Computed values

* Y₃PtIn₅ (space group P31m, #157), Ge substitutional on In (Ge_In) (9-fold site), 1-in-15 replacement: HSE substitution energy -0.34 eV
* La5Ga2 (space group C2/c): r²SCAN+SOC density of states within about 0.4 eV of the Fermi level 1.079 states/eV per atom
* Mn3WO6 (space group R-3), neutral O interstitial, 40-atom cell: HSE12 (remark: not the ground state) calculated widest gap near the Fermi level 2.927 eV, calculated gap between filled and empty levels 2.927 eV, net spin moment of the cell 58 μB, largest spin moment on one atom 4.416 μB
* Ti₂Ag (space group I4/mmm, #139), Na substitutional on Ti (Na_Ti), 1-in-18 replacement: r²SCAN density of states within about 0.4 eV of the Fermi level 0.693 states/eV per atom
* (100)-oriented Au₂PdSn surface (space group I4̄m2, #119), film thickness 6.1 Å: GGA-PBEsol (remark: doubtful) density of states within about 0.2 eV of the Fermi level 0.425 states/eV per atom
* Mg₂SeI₂ (space group R3̄m, #166), ultrathin sheet, 3-layer slab: DFT-LDA ionization potential 6.31 eV
* (110)-oriented Y₄CoAg surface (space group C2/c, #15), film thickness 13.5 Å: r²SCAN (remark: doubtful: it includes the strain energy of another functional's geometry) surface energy 0.89 J/m²
* Ba3ZrTi2O9 (space group Amm2), neutral Zr interstitial, 30-atom cell: DD-PBE0 calculated widest gap near the Fermi level 3.004 eV, calculated gap between filled and empty levels 0.000 eV
* ordered Ba₀.₅Sr₀.₅Zn (space group R3m, #160): HSE12 density of states within about 0.4 eV of the Fermi level 0.747 states/eV per atom
* L21 NbCo₂Al, neutral Nb-on-Co antisite (Nb_Co), supercell size: 32 atoms: GGA-PBEsol (remark: doubtful) spin polarisation near the Fermi level 10.24 %
* chalcopyrite AgAlTe₂: HSE energy of formation -0.50 eV per atom
* IrCoRhAl₄ (space group Amm2, #38): r²SCAN density of states within about 0.4 eV of the Fermi level 0.385 states/eV per atom, shear modulus (Hill average) 91.08 GPa, Young's modulus (Hill average) 233.6 GPa, energy of mixing from IrRh2Al4 and IrCo2Al4 in the Cmmm structure 5.356 meV/atom, Poisson's ratio (Hill average) 0.283, longitudinal speed of sound in a polycrystal 6.219 km/s
* Sr3CaCu2Sb2 (space group P-4m2): GGA-PBEsol bulk modulus 36 GPa
* ZnGa₅O₈ (space group I4̄m2, #119): HSE density of states within about 0.4 eV of the Fermi level 0.071 states/eV per atom
* Ba₅Cr₅O₁₄ (space group P3̄m1, #164), Mo substitutional on Cr (Mo_Cr) (site 3 of 3), 1-in-5 replacement: LDA+U (remark: not the ground state; doubtful: the run may have ended in a false, metastable or unconverged electronic or spin state) net spin moment of the cell 12 μB
* (010)-oriented ordered CdSe₀.₂Te₀.₈ surface (space group Imm2, #44), film thickness 11.3 Å: bond-order (force field) surface energy 0.59 J/m²
* ScZr₂Zn₆, (101̄0) thin film, approximately 13 Å in thickness, {11-20}-oriented in the parent hexagonal frame, indium in place of the outermost zinc: HSE calculated band gap 0.00 eV
* Ag₂FeSnSe₄ (space group Pmn2₁, #31): HSE (remark: not the ground state) largest spin moment on one atom 3.459 μB
* ordered MoS₁.₂₅Te₀.₇₅ (space group Pm, #6), neutral S interstitial (Sᵢ), 24-atom simulation cell, with respect to the elemental phases: HSE06+D3(BJ) (remark: doubtful: it includes the strain energy of another functional's geometry) defect formation energy 0.36 eV
* (010)-oriented ScZnSn surface (space group Pnma, #62), film thickness 8.6 Å: GGA-PBEsol work function 4.26 eV
* InCuHfSe₃ (space group P2₁/m, #11): GGA-PBEsol energy of formation -0.79 eV per atom
* ordered B₂CSe₀.₂₅S₀.₇₅ (space group C2, #5): r²SCAN mean electron mass 0.35 electron masses
* (001)-oriented NiFe₂Se₄ surface (space group C2/m, #12), film thickness 5.2 Å: r²SCAN (remark: doubtful: it includes the strain energy of another functional's geometry) surface energy 0.72 J/m²
* ordered Mg₂Si₀.₂₅Sn₀.₇₅ (space group Pm3̄m, #221): GGA-PBEsol lowest optical phonon at the zone centre (negative if imaginary) 74.82 cm⁻¹
* BaSnBi2 (space group Cmcm), (001) surface, 9.0 Å film: GGA-PBEsol surface energy 0.42 J/m²
* RhPt₃Al₄ (space group R3, #146), Pd substitutional on Pt (Pd_Pt), 1-in-12 replacement: HSE substitution energy 0.22 eV
* Pd₂S₃ (space group Pmmn, #59), neutral vacant Pd site (Va_Pd), Pd-rich case, periodic cell with 30 atoms: HSE06+D3(BJ) (remark: doubtful: it includes the strain energy of another functional's geometry) defect formation energy 3.06 eV
* Na₂SiTeO₆ (space group R3, #146), neutral vacant Te site (Va_Te), 40-atom simulation cell, with respect to the elemental phases: r²SCAN defect formation energy 12.18 eV
* K2LiScCl6 (space group I4/m): GGA-PBEsol (remark: doubtful) hole mass (harmonic mean over directions) 1.837 m_e
* CaFeSn₃ (space group I4mm, #107): GGA-PBEsol bulk modulus 62 GPa
* ordered GeMgS₁.₅Te₀.₅ (space group Cm, #8): WC volume 21.1 Å³ per atom
* wurtzite MgSe (space group P63mc), Ga substituting for Mg, 1 in 24: PBEsol+D3(BJ) (remark: doubtful: the moment doesn't fit the electron count, so bands are partly filled on this k-mesh) net spin moment of the cell 0.747 μB, largest spin moment on one atom 0.196 μB